{"formula": "HgZn2SSe2", "sg": "Pm", "case": "Ga substituting for Zn (site 2 of 4), 1 in 8", "xc": "DFT (PBEsol)", "ΔE_sub [eV]": 0.93}
{"formula": "orthorhombic lanthanum cuprate", "case": "Cd_La defect, 1 out of 8", "xc": "DFT (PBEsol)", "ΔE_sub [eV]": 6.41}